Computed values

[r2SCAN+rVV10] Nb₂O₅ in non-crystalline form, reaction Nb-O + CH3OH → Nb-OCH3 + H-O of one molecule with one Nb-O bond, at one Nb–O–Nb linkage of 142°, 1.8 Å breaking bond selected for a low-energy final state, target Nb bonded to 5 O, leaving O to 2 Nb (remark: not checked against measurements; a learned potential made the glass; other bonds change too; the search is unsure in glasses with a metal): ΔE(free molecule + empty glass → pre-reaction complex) = -0.54 eV
[r2SCAN on HSE06 geometries] sapphire (Al₂O₃), Ir substitutional on Al (IrAl), charge +2, spin 1, about C1 symmetry, nucleus: O with 1 Ir at 1.87 Å and 3 Al at 1.92 to 2.12 Å, 1.87 Å from the atom with the most spin (remark: in a test radical the isotropic part was over 25% off the all-electron value): ¹⁷O A_iso = -17.1 MHz, ¹⁷O dipolar hyperfine coupling T (A∥ = a_iso + 2T) = 10.5 MHz
[r2SCAN] amorphous oxide of In and Zn in the atomic ratio 2:1, O atom (bonded to 4 In; 3.34 Å from the defect) at interstitial H (charge -1; as a hydroxyl; nearest metals In at 2.2 Å, In at 2.5 Å, Zn at 2.5 Å, In at 2.9 Å and Zn at 3.2 Å) (remark: such values missed their lab check; a learned potential made the glass; it may ionize in a larger cell; metals trap two of the electrons, and in HSE06 such forms are almost never as stable as charge +1): C_Q(¹⁷O) = 1.56 MHz, quadrupolar asymmetry parameter ηQ = 0.29
[HSE06-D3(BJ)//r2SCAN+rVV10 with a ωB97M-V cluster correction] β-Si₃N₄(0001) with surface group densities of 6.0 nm⁻² for NH₂ and 6.0 nm⁻² for NH, etch step (*N)SiF3 + PF3(g) → *N(PF2) + SiF4(g) (PF3 breaking the last Si-N back bond; once the site has reacted with 2 HF), simulation cell of 1.50 nm² (remark: r2SCAN+rVV10 missed its lab check on barriers): energy barrier from the adsorbed reactants to the transition state = 2.05 eV, relative TS energy (separated reactants = 0) = 1.71 eV, ΔE‡_rev (from an intermediate) = 2.05 eV, overall Ea (max. rise from any state to a later one, incl. desorption) = 2.05 eV
[r2SCAN] Sb substituting for Si at the coincidence interface of tetragonal MoSi2(110) with N-terminated TiN(111), one solute atom per 0.71 nm², matched at 4:9 surface cells, rotated by 0.1°, TiN strained by 0.9% and 0.6% (remark: this method missed its lab check; an idealized interface, with no sites tried inside the TiN; the fracture surfaces are metastable): free-surface minus interface segregation energy per solute atom (Rice-Wang, negative = embrittling), with the solute on the MoSi₂ fracture surface = -1.45 eV, ΔW_sep/A, solute on the MoSi₂ fracture surface = -0.33 J m⁻²
[RPBE ΔSCF on r2SCAN+rVV10 geometries] bare θ-TaN(0001), ending in Ta, Cl atom (bonded to 3 Ta of the surface; one of 3 alike) of reacted MoCl5 (split into Cl2Mo (on Ta) and 3 × Cl (on Ta)), coverage 1.12 per nm² (remark: not checked against measurements; the surface is metastable, as it has a lower form; other products may be lower): BE(Cl 2p3/2) + Φ(adsorbate-free surface) − BE(Cl 2p3/2, Cl bonded to H in HCl gas) = -2.26 eV
[r2SCAN] Zn-decorated (11-24)[1-100] symmetric tilt grain boundary in hcp Ru, GB solute coverage = 1.55 atoms nm⁻² (remark: this method missed its lab check): strongest-binding-site segregation energy, relative to the most stable site in bulk Ru (negative if bound) = -0.74 eV
[RPBE on r2SCAN geometries] Mo₃Si in Pm-3n, Co substitutional on Mo (CoMo): magnetic moment on the Co atom = 0.7 μB
[r2SCAN] amorphous phase of In-Ga-Zn-O with 2:1:3 cation stoichiometry, 13 non-hydroxyl O atoms (those within 4 Å of the defect) at interstitial H (charge +1; as a hydroxyl; nearest metals Zn at 2.4 Å, Zn at 2.5 Å, In at 2.5 Å, Ga at 2.7 Å and In at 2.7 Å) (remark: not checked against measurements; a learned potential made the glass; includes a lasting rearrangement of the glass; without the cell's charged background, about 0.2 eV higher per unit of positive charge): mean O 1s ΔBE (initial state, same atoms, defective minus defect-free) = 0.06 eV
[PBEsol on r2SCAN geometries] Ta2AlC in P63/mmc, Pd migration by the vacancy mechanism, on Al's site, paired with a vacancy of Al (remark: the same calculation in r2SCAN missed its lab check): activation energy of diffusion at a fixed vacancy concentration = 0.86 eV
[rev-vdW-DF2] the reaction Ti(N(CH3)2)4* → Ti(CH3NCH2)(N(CH3)2)3* + H* on Si-terminated C54-TiSi2(111) precovered with 8.8 Cl per nm², 1.82 nm² cell (remark: this method missed its lab check on clean surfaces' barriers; the layer has a lower arrangement that the search missed; the surface itself rearranges; the layer rearranges into a higher form than its reference, and a lower one may exist; may include a further rebuilding of the surface): apparent activation energy relative to the gas-phase reactant = 0.84 eV
[DD-r2SCAN] rutile SnO₂ in P4₂/mnm, Co substitutional on Sn (CoSn), ground-state configuration in each charge state (remark: the spin is unsure; not checked against measurements): relaxation volume of the defect with charge +1, electron chemical potential at the VBM = -9.9 Å3, relaxation volume in charge state +1 with the Fermi level at the conduction band minimum = -1.3 Å3
[r2SCAN] Ge-doped cubic BN (F-43m) with 1.56% of the B sites substituted (1.3×10²¹ cm⁻³), periodic dopants in charge state q = 0, undoped lattice parameters from r2SCAN, w/o SOC (remark: not checked against measurements): number of delocalised electrons contributed per dopant = 1
[r2SCAN] F_O in amorphous In-Ga-Zn-O (In:Ga:Zn = 1:3:2), O site, original bond lengths 1.84 Å (Ga), 1.88 Å (Zn), 2.22 Å (In) (remark: a learned potential made the glass; not checked against measurements; one site in one model): Fermi level, counted upwards from the conduction band minimum, at which the ion takes two electrons and parts into a neutral O vacancy and a distant ion (charge +1) = 0.48 eV
[HSE06 on r2SCAN geometries] BP in F-43m, cleavage on the (100) plane, cut between atomic planes 1.13 Å apart, with P outermost on one side and B on the other (remark: not checked against measurements; may depend on the slab's thickness): relaxed work of separation W_sep in the 1×1 surface cell (both surfaces combined) = 7.94 J m⁻²
[PBEsol ΔSCF on r2SCAN+rVV10 geometries] hydroxylated wurtzite ZnO(0001) (5.6 bridging OH/nm²), surface O atom (bonded to Zn, and to Hf of the adsorbate; accepting an H bond from O; 0.6 Å above the adsorbate-free surface's top heavy atom) beside intact adsorbed HfCl4, at a coverage of 0.92/nm² (remark: its lab check passed, but had no case like this; the slab has an unscreened polarization field; the slab's own field lowers the top's lines by roughly 0.2 eV against the substrate's; a bond of the surface opens): binding energy Eb of the oxygen 1s level with respect to the vacuum level of the surface without adsorbates (calibrated to one measured line) = 533.52 eV, ΔEB(O 1s) relative to the substrate line = -0.01 eV
[RPBE on rescaled r2SCAN geometries] Pt2Al3 in P-3m1, free-standing 2.08 nm thick (0001) film, 20 atomic layers, both faces Al-terminated and cut 0.97 Å above the next Pt layer, 300 K, current along [11-20] (remark: not checked against measurements): Sharvin conductance per unit width = 12.5 G₀/nm, area-normalized ballistic conductance = 0.461 ×10¹⁵ S/m², area-normalized ballistic conductance relative to bulk = 0.974, fraction of bulk conductivity at the same constant scattering time = 0.926
[transition-state theory on r2SCAN+rVV10] (101) surface of α-cristobalite SiO₂ with 4.9 Q³ silanols per nm², reaction O-SiH2(NEt2)* + H2 → O-SiH3* + HNEt2 (co-reactant's ligand exchange; following O-H* + SiH2(NEt2)2 → O-SiH2(NEt2)* + HNEt2; the grafted Si is bonded to one O of the surface), in-plane supercell area of 1.63 nm² (remark: this method missed its lab check on barriers; a lower path may exist): log10 of the number of barrier crossings per second per free site from the gas at 1 Torr and 100 °C = -21.2, log10 of the number of barrier crossings per second per free site from the gas at 1 Torr and 200 °C = -15.9, log10 of the number of barrier crossings per second per free site from the gas at 1 Torr and 300 °C = -12.5, log10 of the number of barrier crossings per second per free site from the gas at 1 Torr and 400 °C = -10.1
[HSE06] wurtzite GaN in P63mc, Si on Ga's site next to a vacancy of Ga, in its lowest form at each charge (remark: not checked against measurements): lowest principal value of the force dipole tensor at defect charge q = -2, Fermi level at the top of the valence band (positive when it dilates the crystal) = -5.0 eV, intermediate principal value of the elastic dipole tensor (positive = expansive) for charge state -2, Fermi level at the VBM = -2.0 eV, maximum eigenvalue of the elastic dipole tensor Pij for q = -2 and EF = E_VBM (positive = expansive) = -1.1 eV
[PBEsol] intergranular sulfur diffusion along the Σ3(112)[1-10] symmetrical tilt boundary in fcc iridium (remark: the same calculation in r2SCAN missed its lab check): energy of substitutional S relative to the lowest-energy S configuration there = 0.00 eV, relative stability of the S_Ir–V_Ir pair (energy above the most stable S state there) = 0.91 eV, E(S interstitial or interstitialcy) − E(most stable S state there) = 0.58 eV
[PBEsol ΔSCF on r2SCAN+rVV10 geometries] bare Co(0001), C atom (bonded to 3 H and C) of intact adsorbed EtCOOH, coverage 1.19 per nm² (remark: its lab check passed, but had no case like this; the hole is probably overscreened in this small cell): binding energy of the C 1s photoemission line (zero at the Fermi level, calibrated using one measured line) = 285.25 eV
[PBE0-D3(BJ)//ωB97X-D3(BJ)] gas-phase ligand exchange Sn(CH3)4 + Si(CH3)3(N(CH3)2) → Sn(N(CH3)2)(CH3)3 + Si(CH3)4 (remark: not checked against measurements): enthalpy of reaction at 298 K = 36.0 kJ mol⁻¹
[r2SCAN] am-Ga₂O₃, Ga atom (bonded to 4 O; 2.54 Å from the defect) at interstitial H (charge -1; as a hydroxyl; nearest metals Ga at 2.4 Å, Ga at 2.4 Å, Ga at 2.5 Å, Ga at 3.0 Å and Ga at 3.2 Å) (remark: such values missed their lab check; a learned potential made the glass; metals trap two of the electrons): ⁷¹Ga C_Q = 17.8 MHz, quadrupolar asymmetry parameter ηQ = 0.75
[r2SCAN+rVV10//rev-vdW-DF2] the reaction cyclo[C(CHCH3)CH(O)CHCHCH]* → cyclo[C(CHCH2)CH(O)CHCHCH]* + H* on Rh(100) (remark: the same calculation in rev-vdW-DF2 missed its lab check): Ea from the adsorbed reactant = 0.28 eV
[r2SCAN+rVV10] α-GeSe in Pnma, interstitial Mn (remark: a lower state may be missing; this charge state isn't settled): on-site magnetic moment of Mn in the +2 charge state, integrated over the PAW sphere = 4.21 μB, on-site magnetic moment of Mn in the 0 charge state, integrated over the PAW sphere = 4.20 μB, on-site magnetic moment of Mn in the -1 charge state, integrated over the PAW sphere = 4.13 μB
[r2SCAN + harmonic transition-state theory] Ta in P4₂/mnm, diffusion of interstitial He, along the fastest diffusion direction, nearly isotropic (remark: not checked against measurements): common logarithm of the diffusion constant in m² s⁻¹ at 100 °C = -12.8, common logarithm of the diffusion constant in m² s⁻¹ at 400 °C = -9.9, common logarithm of the diffusion constant in m² s⁻¹ at 800 °C = -8.6, activation energy for diffusion from the Arrhenius slope at 400 °C = 0.49 eV, base-10 logarithm of the Arrhenius prefactor for diffusion in m²/s at 400 °C = -6.2
[r2SCAN molecular dynamics] GaSb in F-43m, recoil event initiated on the gallium sublattice, 4-fold coordinated by Sb, 144 atoms in the cell, 0 K, knock-on direction ≈3° from [100] and 53° from an outward bond vector, Sb atom 4.7 Å ahead and 2.0 Å off that line, one run with recoil energy 13.1 eV: PKA kinetic energy at t = 59.17 fs = 7.15 eV, PKA kinetic energy at t = 89.15 fs = 2.51 eV, PKA kinetic energy at t = 132.81 fs = 0.08 eV, PKA kinetic energy at t = 198.34 fs = 0.02 eV, PKA kinetic energy at t = 295.84 fs = 0.24 eV, PKA kinetic energy at t = 438.34 fs = 0.18 eV
[r2SCAN on r2SCAN+rVV10 geometries] a free-standing (101) film of 6 cation layers cut from rutile (P42/mnm) GeO2, 2×1 cell, with 2 × (O replaced by NH) on each face per 46 Å² cell (remark: not checked against measurements): specific surface energy (mean of both faces, relative to the crystal and free NH3 and H2O at 0 K) = 1.6 J m⁻², energy above bulk rutile (P42/mnm) plus free NH₃ and H₂O at 0 K = 395.4 meV per cation, formation energy per NH replacing one O of the pristine slab, using NH₃ and producing H₂O (negative if favorable) = -0.218 eV
[r2SCAN] 2H-WSe₂, W vacancy adjacent to an interstitial H atom (V_W–Hᵢ), 2H polytype, experimental lattice constants, charge state +1 (remark: the ground state's spin is unsure): atoms-in-molecules (AIM) charge of one selenium atom 0.6 Å from the defect's center = -0.15 e, average net Bader charge of 2 tungsten atoms at a distance of 2.6 Å from the defect centre = 1.15 e, atoms-in-molecules (AIM) charge of one selenium atom 2.8 Å from the defect's center = -0.41 e, average net Bader charge of 2 selenium atoms at a distance of 2.9 Å from the defect centre = -0.46 e, atoms-in-molecules (AIM) charge of one selenium atom 3.3 Å from the defect's center = -0.53 e, average net Bader charge of 2 selenium atoms at a distance of 3.7 Å from the defect centre = -0.53 e
[HSE06] V_O + 2F defect close to the orthorhombic HfO₂(100)/amorphous SiO₂ interface, d = 0.3 Å from interface 1, in the o-HfO₂ region (remark: one site in one model; a metastable level; this method missed its lab check): Fermi energy, from the orthorhombic HfO₂ VBM, at which charge states +1 and 0 are equally stable = 1.16 eV
[r2SCAN] a CuInP2S6-type monolayer of CuInP2Se6, at -1% biaxial strain, relaxed from a polar start, dipole pointing up (remark: not checked against measurements): VBM relative to the vacuum level above = -5.548 eV, conduction band edge Ec relative to the vacuum level on the upper side = -4.083 eV
[r2SCAN] Al₃Ru₂ in I4/mmm, vanadium substitutional on Al, most stable of the symmetry-inequivalent sites: partial charge on vanadium from Bader analysis = 1.20 e, magnetic moment on the V atom = 0 μB, defect relaxation volume = -0.3 Å3, shortest vanadium-ruthenium distance = 2.63 Å, shortest vanadium-aluminum distance = 2.80 Å